Simulation summary

Compound; Symmetry; System; Theory; Remark; Result
non-polar orthorhombic (Pbcn) HfO2 with S on 3.12% of the anion sites; -; stress-free, Hf32O62S2 cell; r2SCAN; not checked against measurements; ΔE relative to the polar Pca2_1 phase -13.9 meV per formula unit
transition state for the gas-phase protolysis reaction BCl(NH2)2 + NH3 → B(NH2)3 + HCl; -; singlet path; ωB97X-D3(BJ); -; "interatomic distance R(B-Cl) of the cleaving bond 2.53 Å; MBO(B–Cl) for the breaking bond 0.54; interatomic distance R(H-N) of the cleaving bond 1.05 Å; MBO(H–N) for the breaking bond 0.83; length of the forming B–N bond 1.58 Å; Mayer bond index for the forming B-N bond 0.90"
Mg replacing Al at the Σ5 (310) symmetric tilt boundary about [001] in the θ phase CuAl2; -; one solute atom per 0.91 nm²; RPBE; not checked against measurements; minimum segregation energy over all sites, relative to a substitutional site in bulk CuAl2 (negative if bound) -0.36 eV
clean Si(001)-2x1 with its in-plane lattice constant changed by +3.0%; -; neutral Bi atom on Si's site, 2.51 nm² cell; HSE06-D3(BJ)//r2SCAN+rVV10; "r2SCAN+rVV10 missed its lab check; a bare dimer is flat rather than buckled in some state; a structure isn't fully relaxed; includes a rearrangement of the surface; its electronic state is in doubt; on this stretched face a flat dimer may be lower; the reference has a trapped carrier, so it depends on that one's depth"; E_seg, 9th → 3rd layer, under a dimer row (negative if favorable) 0.05 eV
gas-phase oxidative addition WCp2 + H2O → WHCp2(OH); -; -; transition-state theory with Eckart tunneling on r2SCAN-D4//ωB97X-D3(BJ); "the same calculation in ωB97M-V missed its lab check on rates; needs a change of spin, so may be far slower; another path, which needs no crossing of spins, may set the rate; may be far slower at low pressure; strong spin-orbit coupling is left out"; "decadic logarithm of the infinite-pressure rate coefficient in cm³ s⁻¹ molecule⁻¹ for the singlet route at 100 °C -15.2; decadic logarithm of the infinite-pressure rate coefficient in cm³ s⁻¹ molecule⁻¹ for the singlet route at 200 °C -14.9; decadic logarithm of the infinite-pressure rate coefficient in cm³ s⁻¹ molecule⁻¹ for the singlet route at 300 °C -14.6; decadic logarithm of the infinite-pressure rate coefficient in cm³ s⁻¹ molecule⁻¹ for the singlet route at 400 °C -14.4"
gas-phase ion-pair formation e⁻ + S(OiPr)2 → S(OiPr)⁻ + OiPr⁺ (rearranged) + e⁻; -; -; ωB97M-V//ωB97X-D3(BJ); not checked against measurements; 0 K thermochemical threshold energy 6.70 eV
low-density a-InGaZnO4 (ρ = 5.24 g/cm³); -; "O atom (neighbours Ga at 1.79 Å (which has 3 O), Zn at 2.03 Å (4 O), In at 2.14 Å (3 O); 2.65 Å from the defect) at an O vacancy holding one H (charge 0; as H on metal; the missing O was bonded to 2 Ga and 1 Zn; nearest metals Ga at 1.8 Å, Ga at 1.8 Å, In at 3.0 Å, Zn at 3.1 Å and Zn at 4.0 Å)"; HSE06 on r2SCAN geometries; "not checked against measurements; a learned potential made the glass; this form is never the stable one in HSE06"; "oxygen-17 isotropic hyperfine coupling (HFC) -47.5 MHz; ¹⁷O HFC tensor principal value of least magnitude -36.5 MHz; intermediate-magnitude principal value of the ¹⁷O hyperfine tensor -37.2 MHz; largest-magnitude ¹⁷O A-tensor principal component -68.9 MHz"
Ir atom dissolved interstitially in amorphous GeO2; -; Fermi level at mid-gap; HSE06 on r2SCAN geometries; "not checked against measurements; a learned potential made the glass"; energetically favoured charge state 1 e
Cu3Al; Pmmn; isolated 0.64 nm thick (010) slab, with the a axis shorter than b, 5 atomic layers, both faces Al/Cu-terminated, 300 K, current along [001]; r2SCAN; not checked against measurements; "G_ball/W 7.80 G₀/nm; ballistic electrical conductance divided by cross-section area 0.941 ×10¹⁵ S/m²; bulk-normalized ballistic conductance per area 0.997; bulk-normalized conductivity (CRTA, same τ as bulk) 0.915"
amorphous In-Ga-Zn-O (In:Ga:Zn = 2:3:1); -; "O atom (bonded to 1 In, 1 Ga and 2 Zn; 2.90 Å from the defect) at an O vacancy (charge +2; the missing O was bonded to 2 Ga and 1 Zn; nearest metals Ga at 2.0 Å, Zn at 2.1 Å, Zn at 2.7 Å, Ga at 3.2 Å and Ga at 3.2 Å)"; LAK on r2SCAN geometries; "such values missed their lab check; a learned potential made the glass; includes a lasting rearrangement of the glass"; ¹⁷O NMR quadrupolar coupling parameter C_Q 3.27 MHz
clean (111) surface of iridium; -; Cl atom (bonded to 3 Ir of the surface) of the adsorbed product of the step MoCl4* → MoCl3* + Cl* (earlier: MoCl5 dissociates at its bond to Cl), coverage 0.98 per nm²; r2SCAN+rVV10; the product may have lower forms; "minimum Cl–Ir bond distance to the substrate 2.48 Å; longest Cl–Ir(surf) bond length 2.53 Å; Δz above the uppermost heavy atom of the adsorbate-free surface 1.9 Å"
GaSb (F-43m) with Ge replacing 1.56% of the Ga atoms (2.7×10²⁰ cm⁻³); -; periodic array of neutral dopants, at the undoped r2SCAN+rVV10 lattice, no spin-orbit coupling; TASK on r2SCAN geometries; "not checked against measurements; the conduction band edge is ill-defined"; "E(lowest split CBM level, doped) − E_CBM(undoped) -0.244 eV; fraction of conduction-band-edge spectral weight in the lowest of the split levels 40 %; E(2nd-lowest split CBM level, doped) − E_CBM(undoped) 0.050 eV; spectral weight of the second-lowest sublevel of the split CBM 56 %"
rocksalt-structured Al0.75Sc0.25N with 4.17% of its cation sites taken by Ca and 4.17% by Hf; -; stress-free, one quasi-random Al32Sc12Hf2Ca2N48 cell; PBEsol; the same calculation in HSE06 missed its lab check; calculated band gap (counting any defect levels) 1.17 eV
surface-hydroxylated m-ZrO2(001) having 7.5 bridging hydroxyls (OH) per nm² and then taking up 7.5 HCl/nm²; -; removal of one surface atom as H2O(g), 1.07 nm² cell; r2SCAN+rVV10; "not checked against measurements; a rebuilt layer, which a real surface needn't reach; an upper bound"; removal energy at the easiest site found, with any ligands taken from the surface 1.33 eV
baddeleyite-type hafnium oxide; -; vacancy-niobium pair (VO–NbHf), charge +2, spin 1/2, on the O site with 3 Hf at a mean 2.08 Å, about C1 symmetry, nucleus: O with 1 Nb at 1.97 Å and 2 Hf at 2.12 to 2.17 Å, 1.97 Å from the atom with the most spin; DD-PBE0 on HSE06 geometries; -; "isotropic hyperfine parameter a for ¹⁷O 2.41 MHz; anisotropic part b of the ¹⁷O hyperfine interaction (A∥ = a_iso + 2b) -5.96 MHz; eQV_zz/h at the ¹⁷O nucleus -2.18 MHz; Voronoi spin population of the atom 0.055 electrons"
aluminum nitride; -; vacancy-carbon pair (VAl–CN), net spin 0 μB at charge 0 and 1 μB at charge -1, in a metastable form at charge 0; r2SCAN; "one charge is never the lowest (negative U); the same atoms are lower as another defect; a lower electronic state was found; such barriers missed their lab check, and real ones can be far lower"; "classical h⁺ capture barrier (CCD curve crossing, q_initial = -1) 0.02 eV; non-radiative hole-capture barrier by Marcus theory, starting from charge state -1 0.02 eV"